Simulation summary

1. Hf2SiO (space group P63/mmc), +1.5% biaxial strain in the (0001) plane, other dimensions held: PET-OMat-S (machine-learned potential) (remark: without LO-TO splitting) ω_max(Γ) 373 cm^-1
2. iron(III) tantalate (space group I-4m2), -3.6% biaxial strain in the (001) plane: HSE average volume per atom 12.1 Å3/atom
3. Ag4Br3I (space group I-42m): GGA-PBEsol (remark: doubtful) one-third of the trace of the high-frequency dielectric tensor 5.109, long-wavelength index of refraction (isotropic average) 2.260
4. CaCu4Zn2 (space group I4/mmm): MACE-MPA-0 (machine-learned potential) modulus of rigidity (Hill average) 33.48 GPa, VRH Young's modulus 87.89 GPa, c11 124.2 GPa, c12 69.50 GPa, c13 40.52 GPa, c33 153.5 GPa
5. ZnSi (space group R-3m): LDA density of electronic states g(E) within roughly 0.2 eV on either side of the Fermi level 0.368 states/eV per atom
6. Zr3RuCd2 (space group P4/mmm): GGA-PBEsol formation enthalpy -0.27 eV per atom
7. TaZnAl (space group P4/nmm): PET-OMat-S (machine-learned potential) average volume per atom 16.7 Å3/atom
8. fcc elemental silver, -1% uniaxial strain along [110]: SCC-DFTB (tight binding) density of electronic states g(E) within roughly 0.2 eV on either side of the Fermi level 0.337 states/eV per atom, average electron speed at the Fermi level 11.68 10⁵ m/s, E_strain 0.177 meV per atom, uniaxial stress (tension positive) -0.412 GPa
9. ordered LaIn1.5Ga0.5Al2 (space group Amm2): r²SCAN formation enthalpy -0.38 eV per atom
10. NbPd2Pt (space group I4/mmm): GGA-PBEsol density of electronic states g(E) within roughly 0.4 eV on either side of the Fermi level 0.518 states/eV per atom, highest Γ-point phonon frequency of the simulation cell 222.3 cm^-1, NbPd3–NbPt3 mixing energy (I4/mmm endmembers as reference) -11.51 meV per atom
11. rock-salt BaO (space group Fm-3m): DD-PBE0 computed band-gap energy 3.94 eV; vs measured: band gap 4.2 eV (single crystal)
12. HfZrAl (space group P63/mmc): LDA density of electronic states g(E) within roughly 0.2 eV on either side of the Fermi level 0.879 states/eV per atom
13. TiHfCAs (space group P63mc): HSE computed band-gap energy 0.00 eV
14. Ba3SrTa2O9 (space group P-3m1), +2.4% biaxial strain in the (10-10) plane, other dimensions held: GGA-PBEsol (remark: without LO-TO splitting) ω_max(Γ) 801 cm^-1
15. ScAgCuMg (space group F-43m): HSE c44 44.24 GPa, Poisson's ratio from the Hill-averaged bulk and shear moduli 0.318, polycrystalline longitudinal sound velocity 4.612 km/s, polycrystalline transverse sound velocity 2.385 km/s, elastic Debye temperature θD 303.6 K
16. SrSc2HfO6 (space group R-3): r²SCAN electron band mass 1.41 m₀
17. SiB (space group R3m): GGA-PBEsol average volume per atom 10.2 Å3/atom
18. LuCoSi (space group P4/nmm): GGA-PBEsol lattice constant a 3.830 Å, c 6.479 Å, crystallographic density Dx 9.154 g/cc, mean nearest-neighbor separation 2.481 Å
19. wurtzite silicon carbide, +4.5% shear strain between [1-100] and [0001]: r²SCAN E_strain 10.80 meV per atom, stress in shear 7.433 GPa
20. FrPtH (space group Cmcm): HSE (remark: without LO-TO splitting) ω_max(Γ) 1725 cm^-1
21. VTa4TiC6 (space group P-3m1): PET-OMAD-S (machine-learned potential) minimum optical phonon frequency ω_min at the Γ point (imaginary modes negative) 71.31 cm^-1
22. rock-salt beryllium telluride: OFR2 average volume per atom 19.0 Å3/atom
23. Hf2ZrVN4 (space group P3m1), on the lattice of Hf2ZrTaN4: LDA density of electronic states g(E) within roughly 0.2 eV on either side of the Fermi level 0.512 states/eV per atom
24. Na2HfBrI5 (space group I4mm): PET-MAD-S 1.6 (machine-learned potential) (remark: without LO-TO splitting) ω_max(Γ) 200 cm^-1